Computed values

Crystal, Space group, System, Method, Remark, Result
the first transition state in the aqueous cleavage of the Ge-O bond of Ge(GeH3)3-OH (a cluster model of germanium) by H2O2 (keeping its O-O bond), -, "3 further explicit waters, etchant at 1 mol/L, associative path; at this point: Ge-O forms and 2 H transfers", ωB97M-V/SMD//B3LYP-D4, -, Wiberg bond index of the Ge–O bond to the leaving group 0.47; IAO net charge q(Ge) of the central atom 0.45 e; IAO charge q(O) of the leaving atom -0.90 e; bond order (Wiberg) of the nascent Ge–O bond 0.33
reaction of H2O2 with Si(GeH3)3(OSiH3) in water to give H2O and Si(GeH3)2(OGeH3)(OSiH3), -, "solutes in molecular (undissociated) form, 1 M in pure water, implicit solvation only", ωB97M-V/C-PCM//B3LYP-D4, checked against only a few measurements, Gibbs free energy change for the reaction at 25 °C -443.8 kJ mol⁻¹
the 180° domain wall on (31-40) in wurtzite MgS, -, "an IDB* with a kink every 3½ cells, whose step moves those kinks", r2SCAN+rVV10, not checked against measurements, "σDW 101.4 mJ/m²; energy barrier for domain-wall motion by one step, per unit area 50.2 mJ/m²; critical field for barrierless motion of the entire domain wall at 0 K 19 MV/cm; ΔP (across the wall) 109.3 μC/cm2"
"Si(111) with a full layer of H, one on each top Si atom", -, "etch step (*Si)GeBr3 + H(g) → *Si• + GeHBr3(g) (H• breaking the last Ge-Si back bond, from the Ge side), 1.15 nm² surface cell", HSE06-D3(BJ)//r2SCAN+rVV10, this method missed its lab check on barriers; its electronic state is in doubt; semilocal DFT tends to lower or remove radicals' barriers; the saddle covers only a later part of the step; the saddle covers only part of the step, reverse activation energy from the adsorbed products 0.81 eV
gas-phase dissociative ionization e⁻ + Hf(tBu)Cl3 → HfCl3⁺ + tBu + 2 e⁻, -, -, PBE0-D3(BJ)//ωB97X-D3(BJ), not checked against measurements, thermochemical onset at 0 K 10.60 eV
surface reaction *HBr → *Br + *H on the Mo(110) surface already carrying 6.2 bromine atoms per nm², -, surface cell area 1.12 nm², RPBE//rev-vdW-DF2, "the saddle is mainly another motion than the bond's breaking; the reactant is unbound in this method, so this means little", "intrinsic activation energy of the surface step, from the adsorbed reactant 0.05 eV"
amorphous SiO2 of low density, -, one CO molecule, PBE0-D3(BJ) on r2SCAN+rVV10 geometries, not checked against measurements; the glass is a bond-switching model, "permeation energy barrier ΔE_perm (top of the easiest pathway through the glass, with the free gas as zero), median value for 5 cells -0.11 eV; migration barrier from the lowest-energy site to the highest saddle point on the most favorable path through the glass, median across 5 simulation cells 0.22 eV"
the reaction Zn(C2H5)* → Zn* + C2H5* on Rh(111), -, -, r2SCAN+rVV10//rev-vdW-DF2, the same calculation in rev-vdW-DF2 missed its lab check; the slab's lower magnetic state isn't used, "intrinsic activation energy of the surface step, from the adsorbed reactant 0.36 eV"
Al (aluminum), "Fm-3m, No. 225", "compression ∥ [110], all other σij = 0", PBEsol, past the first instability in r2SCAN, compressive true stress σ_true at 25% compressive strain 114.1 GPa; compressive true stress σ_true at 25.5% compressive strain 118.5 GPa
"MgCp2 adsorbed on bare Si0.5Ge0.5(100), with buckled dimers (p(2×2))", -, "not dissociated, surface concentration 0.82E14 cm-2", HSE06-D3//r2SCAN+rVV10, "the same calculation in r2SCAN+rVV10 missed its lab check; partly dissociated, with a bond stretched by over 18%; one random arrangement of the alloy", "E_slab+ads − E_slab − E_ads,free -2.15 eV"
"amorphous multicomponent oxide with In, Ga and Zn cations in a mole ratio of 5:1:3", -, "H atom (of a hydroxyl; nearest O at 1.002 and 1.67 Å; its O has Zn at 2.03 Å (which has 3 O), In at 2.18 Å (5 O), In at 2.36 Å (6 O)) at interstitial H (charge -1; as a hydroxyl; nearest metals Zn at 2.4 Å, In at 2.6 Å, Zn at 2.6 Å, In at 2.7 Å and Zn at 2.9 Å)", HSE06 on r2SCAN geometries, "such values missed their lab check, which had only other elements; a learned potential made the glass; it may ionize in a larger cell; metals trap two of the electrons, and in HSE06 such forms are almost never as stable as charge +1; includes a lasting rearrangement of the glass", ²H quadrupolar coupling constant (C_Q) 0.190 MHz; EFG tensor asymmetry 0.06
"HfO2(-111) (monoclinic, fluorinated surface, 18.3 F/nm²)", -, "reaction Hf* + PMe3(g) → Hf(PMe3)* at a top Hf atom (originally bonded to already come out onto the surface, 6.3 Å from its site, and has 6 F), 1.31 nm² supercell with the surface rebuilt", rev-vdW-DF2//r2SCAN+rVV10, "not checked against measurements; a state may be metastable; the surface has many rebuilt forms, and lower ones may exist; the surface is metastable, as it has a lower form", ligand uptake energy (negative = exothermic) -1.47 eV
polar Pca2₁ ZrO2 with cation-site fractions of 3.12% Zn and 3.12% W, -, "zero stress, single Zr30ZnWO64 SQS, single domain, axis 1 ∥ long axis, axis 3 ∥ P (fluorite reference)", r²SCAN, not checked against measurements, piezoelectric tensor component e33 -1.77 C m⁻²; piezoelectric tensor component e31 -2.82 C m⁻²; piezoelectric tensor component e32 -2.22 C m⁻²; piezoelectric tensor component e15 -0.40 C m⁻²; piezoelectric tensor component e24 0.68 C m⁻²
gas-phase reaction CH2C(NH2)NH2 → CHCNH2 + NH3, -, -, r2SCAN-D4//PBE0-D3(BJ), not checked against measurements, "heat of reaction, ΔH, at 298 K 177.2 kJ mol⁻¹"
sinoite (disilicon dinitride oxide), -, "N–H defect pair (N_O–H_i), charge -1, spin 1/2, about Cs symmetry, nucleus: Si with 4 N at 1.70 to 1.82 Å, with the most spin, mean of 2 alike", PBEsol on HSE06 geometries, this charge is never the stable one, spin density integrated over the atom's Voronoi cell 0.204 electrons
NiAl, Pm-3m, "free-standing 3.04 nm thick (110) film, 15 atomic layers, with 8.6 N atoms/nm² adsorbed in an ordered layer on the top face", PBEsol on rescaled r2SCAN geometries, -, density of states at the Fermi energy per conductor atom 0.410 states/(eV atom)
diffusion of the N vacancy in bulk WC-type TaN, -, -, r²SCAN, not checked against measurements, barrier to migration 4.31 eV
prereaction complex for the ligand exchange RhCl(CO)2(g) + SiH2I2(g) → RhI(CO)2(g) + SiH2ClI(g), -, multiplicity = 1, r2SCAN-D4//ωB97X-D3(BJ), not checked against measurements, "enthalpy minus the summed enthalpies of the isolated reactants, all at 298 K -84.0 kJ mol⁻¹"
amorphous InGaZnO4, -, "O atom (neighbours Zn at 1.94 Å (which has 4 O), Zn at 1.98 Å (4 O), Zn at 2.02 Å (5 O), Zn at 2.06 Å (4 O); 3.24 Å from the defect) at an O vacancy holding one H (charge -1; as H on metal; the missing O was bonded to 2 Ga and 1 Zn; nearest metals Ga at 1.9 Å, Zn at 2.5 Å, Ga at 2.9 Å, Ga at 3.1 Å and In at 3.6 Å)", HSE06 on r2SCAN geometries, "such values missed their lab check; a learned potential made the glass; metals trap two of the electrons, and in HSE06 such forms are almost never as stable as charge +1; includes a lasting rearrangement of the glass; the sign means little, as η is near 1", ¹⁷O quadrupolar coupling constant C_Q -2.02 MHz; EFG tensor asymmetry 1
4H-silicon carbide, -, "Cu substitutional on Si (Cu_Si), 4H phase, Si h-site, charge q = 0, 3 unpaired spins, defect density 1e20 cm⁻³", HSE06 (partly with r2SCAN force constants) + T-matrix and Boltzmann transport, "the same calculation in r2SCAN missed its lab check; leaves out scattering by the defect's spin or reorientation; from a small supercell, whose images affect the defect strongly", κ_lat perpendicular to c at 300 K 212 W/(m K); phonon thermal conductivity parallel to the c-axis at T = 300 K 185 W/(m K)
isolated neutral He–Lu diatomic system, -, "most stable electronic state found, E = 0 for the dissociated atoms", scalar-relativistic LDA, not checked against measurements, interaction energy at a separation of 0.8 Å 50.80 eV; interaction energy at a separation of 0.9 Å 32.95 eV; interaction energy at a separation of 1 Å 21.66 eV; interaction energy at a separation of 1.1 Å 14.24 eV; interaction energy at a separation of 1.2 Å 9.307 eV; interaction energy at a separation of 1.3 Å 6.032 eV
Co-substituted m-phase HfO2 (P21/c) with a Co cation fraction of 6.25% and a compensating O-vacancy fraction of 3.12%, -, "unstressed, disorder represented by a single Hf30Co2O62 quasirandom cell", LDA, "not checked against measurements; the gap is narrow, which makes responses unsure", tr(ε∞)/3 5.09
InF3 (01-12), -, "reaction InH* + F* + H2(g) → InH2* + HF(g) at a top In atom (originally bonded to 6 F), 1.17 nm² surface cell", r2SCAN+rVV10, not checked against measurements; a state may be metastable, ligand uptake energy (negative = exothermic) 0.99 eV
oxygen vacancy after H addition in the near-interface region of Al2O3 (amorphous) on In2O3(001) (bixbyite), -, located in bixbyite-type In2O3 at a distance of 7.3 Å from interface 1, HISS, one site in one model; the passivant doesn't stay bonded at the defect; not checked against measurements, "H binding energy at fixed charge state q = +2 (free-atom reference, positive = bound) 1.76 eV"